Within PBEsol, a neutral palladium vacancy defect (next to 2 Fe, 8 Pd and 2 Ti) in hexagonal FePd12Ti3 in P-6m2 (48-atom cell) is found to have a mean outward relaxation of the nearest neighbours around the defect of -0.043 angstrom and a maximum host-atom displacement of 0.083 angstrom.

Within HSE06, neutral interstitial neon in orthorhombic As2K2Si in Ibam (30-atom cell) is found to have a calculated maximum bandgap in the neighbourhood of the Fermi energy of 1.739 eV and a calculated gap between the highest occupied and lowest unoccupied levels of 1.739 eV.

The (110) surface of NbRuRhAl in P4mm (6.3 Å film) was studied in r²SCAN, where its density of electronic states g(E) within roughly 0.2 eV on either side of the Fermi level equals 0.523 states/eV per atom.

tetragonal Ag5Pd4 in I4/mmm was studied in MACE-MPA-0 (machine-learned potential), where its G_H equals 39.17 GPa, its VRH Young's modulus equals 105.3 GPa, its elastic modulus C11 equals 177.3 GPa, its elastic modulus C12 equals 62.67 GPa, its elastic modulus C13 equals 96.83 GPa and its elastic modulus C33 equals 142.3 GPa.